triclinic C9H7FeO4 [No. 2]; r²SCAN+rVV10; 11 component of the elastic stiffness tensor in Voigt notation 32.0 GPa; 12 component of the elastic stiffness tensor in Voigt notation 12.4 GPa; 13 component of the elastic stiffness tensor in Voigt notation 6.5 GPa; 22 component of the elastic stiffness tensor in Voigt notation 27.6 GPa; 23 component of the elastic stiffness tensor in Voigt notation 8.8 GPa; 33 component of the elastic stiffness tensor in Voigt notation 33.3 GPa